Ge (germanium), Bi-P pair (Bi_Ge–P_Ge)
functional: r²SCAN
transition level (0/2+) above Ev: 0.10 eV

Ti2Si(100) slab (I4/mcm), terminated by a half-occupied layer of Si over Ti
functional: r²SCAN
Δz of surface Si (positive away from the slab center): -0.07 angstrom

chalcopyrite-type CuPN2(101) slab, terminated by a half-occupied layer of Cu over N, from the bulk band edges
functional: HSE06
CBM depth below vacuum: 3.11 eV

HfZrO4 (Pc), Si on Hf's site next to Ta on Hf's site, an ordered alloy
functional: HSE06
binding energy Eb (positive means attraction) for (Si_Hf-Ta_Hf) (q = +2) from Si_Hf (q = +1) + Ta_Hf (q = +1): 0.13 eV
binding energy Eb (positive means attraction) for (Si_Hf-Ta_Hf) (q = +1) from Si_Hf (q = 0) + Ta_Hf (q = +1): 0.38 eV
binding energy Eb (positive means attraction) for (Si_Hf-Ta_Hf) (q = -1) from Si_Hf (q = -1) + Ta_Hf (q = 0): 0.35 eV